Calculated properties

| Compound | Space group | Case | Functional | Remark | Result |
|---|---|---|---|---|---|
| LaBi2Sc3O9 | Cm | - | DD-r2SCANH | - | calculated energy gap 3.7 eV |
| copper indium tin antimonide Cu4In3Sn3Sb2 | Cm, No. 8 | - | MACE-MPA-0 (machine-learned potential) | - | atomic volume 23 Å³/atom |
| HfIrGa5 | P4/mmm | neutral Hf interstitial, 28-atom cell | DFT-LDA | - | average DOS within approximately ±0.4 eV of the Fermi level 0.364 states/eV per atom |
| Al5P4Sb | C2/m | - | HSE | - | average DOS within approximately ±0.4 eV of the Fermi level 0.183 states/eV per atom |
| gold indium gallium antimonide Au3InGaSb | P2_1/m, No. 11 | (001) facet, thickness t = 8.1 Å | r²SCAN | - | work function 4.3 eV |
| Cs4KH5 | - | (11-20) film, about 9 Å thick (on the ordered crystal's own axes), with Tl for the outermost Cs | HSE | - | VBM depth below vacuum 4.3 eV |
| francium bismuth antimonide Fr9Bi2Sb | Immm, No. 71 | - | optB88-vdW | doubtful: it includes the strain energy of another functional's geometry | formation energy -0.4 eV/atom |
| barium scandium telluride BaScTe3 | P-1, No. 2 | substitutional yttrium on the scandium site, substitution level 1/6 | GGA-PBEsol | - | a 6.016 angstrom; unit-cell parameter b 7.931 angstrom; length of lattice vector c 8.400 angstrom; mean dopant-site bond length (CN = 6) 3.034 angstrom; relative change in volume per atom 1.438 % |
| Sn2Pb4S3Te3 | P3m1, No. 156 | neutral tin monovacancy (next to 6 Te), cell size N_atoms = 48 | HSE | - | calculated max. energy gap near E_F 0.701 eV; calculated E_gap (HOMO-LUMO) 0.000 eV |
| Y-Ru-Sn compound YRuSn3 | I4mm, No. 107 | (100) facet, thickness t = 9.3 Å | HSE | - | calculated energy gap 0.0 eV |
| gold silver antimonide Au2Ag6Sb | Immm, No. 71 | (010) facet, thickness t = 17.4 Å | WC | doubtful: it includes the strain energy of another functional's geometry | specific surface energy 1.2 J/m2 |
| Ba-Mg-Au-Ag compound BaMgAuAg | R3m, No. 160 | neutral magnesium on the gold site, cell size N_atoms = 32 | r2SCAN+SOC | - | average DOS within approximately ±0.4 eV of the Fermi level 0.478 states/eV per atom |
| MgCdIn4O8 | R3m | neutral O vacancy (next to 3 In and 1 Mg), 28-atom cell, from the pure elements | r²SCAN | - | formation enthalpy 4.8 eV |
| barium palladium germanide BaPd6Ge4 | P-6m2, No. 187 | substitutional tin on the germanium site (9-fold site), substitution level 1/12 | GGA-PBEsol | - | energy of substitution 0.1 eV |
| beta-MnO2 | P4_2/mnm, No. 136 | neutral native oxygen interstitial, Mn-rich case, periodic cell with 24 atoms | r2SCAN+rVV10 | doubtful: it includes the strain energy of another functional's geometry | formation enthalpy 9.0 eV |
| Bi2Sb2STe5 | P2/m, No. 10 | freestanding sheet, 2 layers thick | HSE06+D3 | - | electron band mass 0.10 m_0 |
| copper indium antimonide CuIn2Sb2 | P2_1/c, No. 14 | (001) facet, thickness t = 11.2 Å | HISS+SOC | - | work function 4.0 eV |
| Pd-Ni-Cu compound PdNiCu2 | R-3m, No. 166 | (10-10) facet, thickness t = 6.0 Å | GGA-PBEsol | - | magnetic moment 0.1 Bohr magnetons per atom |
| titanium tantalum antimonide Ti5TaSb2 | P-4m2, No. 115 | neutral tantalum on the antimony site, cell size N_atoms = 32 | optB88-vdW | - | average DOS within approximately ±0.4 eV of the Fermi level 1.307 states/eV per atom |
| barium silver antimonide BaAg4Sb2 | P4_2/mnm, No. 136 | - | WC | - | average DOS within approximately ±0.4 eV of the Fermi level 0.257 states/eV per atom |
| MgHfPt2Bi2 | Fdd2 | - | GGA-PBEsol | - | average DOS within approximately ±0.4 eV of the Fermi level 0.147 states/eV per atom |
| Mo-Ir compound MoIr | - | thin (110)-oriented layer, approx. thickness: 10 Å, orientation: {100} (parent cubic basis), substitution: Co for outermost Ir | PBEsol+SOC | doubtful | maximum local spin moment 0.733 μ_B |
| tantalum titanium oxide TaTi2O6 | P4_2/mnm, No. 136 | - | GGA-PBEsol | - | atomic volume 11 Å³/atom |
| MgK2GeS4 | I-42m, No. 121 | - | SevenNet-l3i5 (machine-learned potential) | - | lowest Γ-point phonon frequency excluding acoustic modes (imaginary reported as negative) 59.86 1/cm |
| In2AlGaMg2O8 | Cm, No. 8 | - | r²SCAN | - | absorption edge at α = 10 μm⁻¹ 4.326 eV; optical reflectivity at a wavelength of 589 nm 9.722 %; optical constant n at 589 nm 1.906; k (589 nm) 0.000; optical constant n at 193 nm 2.111; k (193 nm) 0.426 |
| W3TaS5Te3 | Pm, No. 6 | - | DFT-LDA | - | average DOS within approximately ±0.4 eV of the Fermi level 0.365 states/eV per atom |
| ZnCu2Sr2O2Se2 | I4/mmm, No. 139 | - | r²SCAN | - | atomic volume 17 Å³/atom |
| Co-Al compound CoAl5 | P-3m1, No. 164 | substitutional gallium on the aluminum site (site 2 of 3), substitution level 1/20 | GGA-PBEsol | - | a 2.795 angstrom; length of lattice vector c 13.09 angstrom; mean dopant-site bond length (CN = 3) 2.443 angstrom; relative change in volume per atom 0.085 % |
| lanthanum nickel copper germanide La2NiCuGe4 | C2, No. 5 | substitutional lead on the germanium site (site 2 of 4), substitution level 1/16 | PET-OMat-S (machine-learned potential) | - | energy of substitution 1.1 eV |
| (100)-oriented K2NiF4-type TiSr2O4 surface | - | thickness t = 3.9 Å | r2SCAN+SOC | - | EA 0.9 eV |
| Ti6Ir7Al16 | Fm-3m | V substituting for Ti, 1 in 6 | r²SCAN | - | energy of substitution 0.6 eV |
| barium vanadium oxide Ba2V5O9 | P4/mmm, No. 123 | substitutional sulfur on the oxygen site (site 4 of 4), substitution level 1/18 | AM05 | - | average DOS within approximately ±0.4 eV of the Fermi level 0.425 states/eV per atom |